* herzenbergite (SnS): r²SCAN+rVV10 mass density 5.10 g/cc, E$_{coh}$ per atom 3.79 eV atom⁻¹ [lab value: density 5.197 g/cm³ (herzenbergite, GeS type, 298 K, X-ray diffraction), cohesive energy 682 kJ/mol, or 3.53 eV per atom (heats of formation)]
* monoclinic OsAs$_4$ in P2$_1$/c: r²SCAN+rVV10 mass density 8.69 g/cc, decomposition energy ΔE$_d$ (compound minus competing phases) 80 meV atom⁻¹, E$_{coh}$ per atom 4.24 eV atom⁻¹
* tetragonal Ce$_3$SiN$_4$ in I4/mcm: r2SCAN meta-GGA mass density 7.03 g/cc, decomposition energy ΔE$_d$ (compound minus competing phases) 104 meV atom⁻¹, E$_{coh}$ per atom 5.96 eV atom⁻¹, Fermi-level density of states 0.57 per eV per atom
* rhombohedral Ca$_3$PoO$_6$ in R$\bar{3}$: r2SCAN meta-GGA mass density 4.74 g/cc, decomposition energy ΔE$_d$ (compound minus competing phases) -76 meV atom⁻¹, E$_{coh}$ per atom 4.93 eV atom⁻¹
* rhombohedral Ca$_3$Sc$_7$Pt$_9$ in R3m: r2SCAN meta-GGA mass density 9.83 g/cc, decomposition energy ΔE$_d$ (compound minus competing phases) 22 meV atom⁻¹, E$_{coh}$ per atom 5.69 eV atom⁻¹, Fermi-level density of states 0.47 per eV per atom
* trigonal Fe$_2$Co$_3$P in P$\bar{3}$m1: r2SCAN meta-GGA mass density 7.93 g/cc, E$_{coh}$ per atom 4.69 eV atom⁻¹, Fermi-level density of states 0.522 per eV per atom
* monoclinic Cd$_2$Al$_6$Te$_{11}$ in P2$_1$: r²SCAN+rVV10 mass density 4.85 g/cc, decomposition energy ΔE$_d$ (compound minus competing phases) 26 meV atom⁻¹, E$_{coh}$ per atom 3.29 eV atom⁻¹
* monoclinic Hg$_4$Zr$_{11}$N$_{10}$ in C2/m: r2SCAN meta-GGA mass density 9.12 g/cc, decomposition energy ΔE$_d$ (compound minus competing phases) 23 meV atom⁻¹, E$_{coh}$ per atom 6.06 eV atom⁻¹, Fermi-level density of states 0.34 per eV per atom
* trigonal Li$_3$Ag$_{14}$IBr$_{18}$ in P31m: r²SCAN+D4 mass density 5.02 g/cc, decomposition energy ΔE$_d$ (compound minus competing phases) 92 meV atom⁻¹
* tetragonal Ba$_2$AcZr$_3$AsO$_8$ in P4/nmm: r2SCAN meta-GGA mass density 6.51 g/cc, decomposition energy ΔE$_d$ (compound minus competing phases) 68 meV atom⁻¹, E$_{coh}$ per atom 6.65 eV atom⁻¹
* monoclinic LaSb$_3$S$_6$ in P2$_1$/m: r²SCAN+D4 mass density 4.49 g/cc, decomposition energy ΔE$_d$ (compound minus competing phases) 2 meV atom⁻¹
* tetragonal Hg$_2$SiTe$_4$ in I$\bar{4}$: r²SCAN+rVV10 mass density 6.96 g/cc, decomposition energy ΔE$_d$ (compound minus competing phases) -21 meV atom⁻¹, E$_{coh}$ per atom 2.48 eV atom⁻¹